Simulation summary

1. Mg8WO4(SO4)7 [Cmm2]: r2SCAN mean linear thermal expansion at 300 K in the full quasi-harmonic approximation by r2SCAN 14.9 10⁻⁶/K, share of the positive part of the expansion at 300 K that modes with a negative Grüneisen parameter cancel, by r2SCAN 0.00 %
2. YCo2Si2 [I4/mmm, tetragonal]: r2SCAN mean linear thermal expansion at 300 K in the full quasi-harmonic approximation by r2SCAN 8.7 10⁻⁶/K, share of the positive part of the expansion at 300 K that modes with a negative Grüneisen parameter cancel, by r2SCAN 0.00 %, lowest thermal expansion in any direction at 300 K by r2SCAN 4.9 10⁻⁶/K, highest thermal expansion in any direction at 300 K by r2SCAN 10.1 10⁻⁶/K
3. Nb3SeS3 [P6_3/m, hexagonal]: r²SCAN+rVV10 mean linear thermal expansion at 300 K in the full quasi-harmonic approximation by r2SCAN 8.5 10⁻⁶/K, share of the positive part of the expansion at 300 K that modes with a negative Grüneisen parameter cancel, by r2SCAN 0.00 %
4. MgZnAlO2(BO3) [Pbam, orthorhombic]: r2SCAN mean linear thermal expansion at 300 K in the full quasi-harmonic approximation by r2SCAN 8.3 10⁻⁶/K, share of the positive part of the expansion at 300 K that modes with a negative Grüneisen parameter cancel, by r2SCAN 0.00 %